DFT results

According to r2SCAN+rVV10, the reaction Ru(EtCp)2 → C14H17Ru* + H* (by C-H scission; Ru(EtCp)2 = bis(ethylcyclopentadienyl)ruthenium) at a full inhibitor layer of ethanol (bound by EtOH → C2H5O* + ½ H2; 5.9 per nm²), less one molecule per cell, on bare Mo(110) (1.54 nm² cell) (remark: the reference layer relaxed to a lower form) has a transition-state Bader charge of the reacting Mo atom of 0.11 e, a transition-state Bader charge of the reacting C atom of -0.26 e and a transition-state Bader charge of the reacting H atom of -0.16 e.